How well do first-principles methods describe Ti5P3 (P63/mcm)?

Lattice constant a
- measured: 7.238 Å (Mn5Si3 type)
- calculated, r2SCAN meta-GGA: 7.263 Å

Lattice constant c
- measured: 5.095 Å (Mn5Si3 type, powder)
- measured: 5.083 Å (Mn5Si3 type, Ti-rich)
- measured: 5.094 Å (Mn5Si3 type, single crystal)
- calculated, r2SCAN meta-GGA: 5.049 Å

Density
- measured: 4.69 g/cm³ (crystal or theoretical maximum density)
- measured: 4.82 g/cm³ (X-ray)
- calculated, DFT (PBE): 4.75 g/cm³
- calculated, r2SCAN meta-GGA: 4.77 g/cm³
- calculated, DFT (PBEsol): 4.91 g/cm³